Calculated properties

1. fluorine-passivated β-Ga2O3(010) with 11.6 fluorine atoms per nm², top Ga atom (originally bonded to 3 F and 2 O) carrying 1 CH3CN, lateral cell area of 1.37 nm²: r2SCAN+rVV10 (remark: the surface is metastable, as it has a lower form) QTAIM charge of the Ga atom 2.10 e, total ligand charge from Bader analysis 0.16 e, displacement of the Ga atom toward the vacuum 0.17 Å, d_min(Ga–surface) 1.89 Å, Nb(Ga–surface), remaining 5